Calculations on ScIrGa (P-62m) with vdW-DF-C09 (remark: doubtful: it includes the strain energy of another functional's geometry) yield an E_form of -0.84 eV atom⁻¹.
With PBEsol, we obtain for InGa₃Al₄Sb₇As (P1, triclinic) a volume of 28.9 Å^3/atom.
Calculations on the La₅AgIn₄(110) surface (P4/mmm, tetragonal) (5.2 Å film) with BEEF-vdW yield a work function Φ of 2.97 eV.
With PBEsol, we obtain for a (010)-cut slab of TaRu (about 10 Å thick) a work function Φ of 4.27 eV.
Calculations on LaGaOSe₂ (Pca2₁, orthorhombic) with PBEsol yield a theoretical widest DOS gap near the Fermi level EF of 1.401 eV and a theoretical ε(lowest unoccupied) − ε(highest occupied) of 1.401 eV.
With PBEsol+DMFT, we obtain for a 2D slab of V₂Se (P4/nmm, tetragonal) (1 layer) a max. long-lived d moment (PM state) of 0.302 μB, a highest instantaneous on-site magnetic moment of the d electrons of 1.909 μB and a mass enhancement m*/m of 1.308.
With HSE06+D3(BJ), we obtain for Cl_P in black elemental phosphorus (1 in 24) a theoretical widest DOS gap near the Fermi level EF of 0.402 eV and a theoretical ε(lowest unoccupied) − ε(highest occupied) of 0.000 eV. In the lab, undoped P (A17, Cmce) shows a band gap of 0.3 eV.
With PBEsol, we obtain for In4GaTe5 (Immm) a volume of 28.3 Å^3/atom.
With HSE06+D3(BJ), we obtain for neutral Snᵢ in Hf₂Sn₃S₄Se₆ (P3m1, trigonal) (45-atom cell, from the pure elements) (remark: doubtful: it includes the strain energy of another functional's geometry) an energy of formation of 0.73 eV.
Calculations on the CaSc₂Pd₂(100) surface (P4/mbm, tetragonal) (11.7 Å film) with r2SCAN yield a mean nearest-neighbor separation of 2.739 Å, an extent of the slab's atomic coordinates along the surface normal of 9.754 Å and a separation of the closest pair of atoms of 2.638 Å.
Calculations on the Rh₃Al₄(101̄1) surface (R3̄m, rhombohedral) (10.7 Å film) with PBEsol yield a density of states within about 0.2 eV of the Fermi energy of 0.487 states/eV per atom.
Calculations on TiPt₂Cu (I4/mmm, tetragonal) with TM (remark: doubtful: it includes the strain energy of another functional's geometry) yield an E_form of -0.74 eV atom⁻¹.
Calculations on the Ag₂Cu₂TeO₆(010) surface (C2/m, monoclinic) (13.2 Å film) with r2SCAN (remark: not the ground state) yield an electron affinity χ of 5.00 eV.
Calculations on Cd₅STe₃Se (Cm, monoclinic) with r2SCAN yield an E_form of -0.49 eV atom⁻¹.
Calculations on the Ba₈AuIn₂(110) surface (C2/m, monoclinic) (11.2 Å film) with r²SCAN+SOC yield a density of states within about 0.2 eV of the Fermi energy of 1.101 states/eV per atom.
Calculations on Mn_Nb in 2H-niobium(IV) sulfide (1 in 8) with r²SCAN+rVV10 (remark: doubtful: the cells may be in different spin or electronic states, so their differences needn't come from the stated change) yield a density of states within about 0.4 eV of the Fermi energy of 0.355 states/eV per atom, a spin polarization P close to the Fermi level of -48.71 % and a cell spin magnetic moment of 3.127 μB.
Calculations on a (110)-cut slab of Ti₂NbSb (about 10 Å thick (on the ordered crystal's own axes), with Bi for the outermost Sb) with HSE06 yield a density of states within about 0.2 eV of the Fermi energy of 0.551 states/eV per atom.
With PBEsol, we obtain for the Nb₅Sn(100) surface (Cmmm, orthorhombic) (6.9 Å film) a surface energy per unit area of 2.21 J m-2.
With MS0, we obtain for Hf₂MoO₆ (C2/m, monoclinic) a R(589 nm) of 16.75 %, a real part of the complex refractive index at 589 nm of 2.385, an optical extinction coefficient at a wavelength of 589 nm of 0.029, a real part of the complex refractive index at 193 nm of 2.523 and an optical extinction coefficient at a wavelength of 193 nm of 0.788.
With mBEEF, we obtain for the Cs₂HgF₆(110) surface (Fm3̄m, cubic) (6.4 Å film) (remark: doubtful: the cells may be in different spin or electronic states, so their differences needn't come from the stated change) a density of states within about 0.2 eV of the Fermi energy of 0.874 states/eV per atom.
Calculations on InGaAl₄Sb₄As₂ (Cm, monoclinic) with HSE06 yield a volume of 28.0 Å^3/atom.
With PBEsol, we obtain for CaPd3Au2 (P6/mmm) an elastic tensor component C33 of 278.8 GPa, an elastic tensor component C44 of 47.02 GPa and a Voigt-Reuss-Hill Poisson ratio ν_VRH of 0.322.
With PBEsol, we obtain for a (110) film of SrTl (about 8 Å thick, with Li for the outermost Sr) a theoretical band gap of 0.00 eV.
With r²SCAN+rVV10, we obtain for Cu substituting for Zn in CdZnI4 (P-4m2) (1 in 4) a theoretical widest DOS gap near the Fermi level EF of 2.456 eV and a theoretical ε(lowest unoccupied) − ε(highest occupied) of 0.000 eV.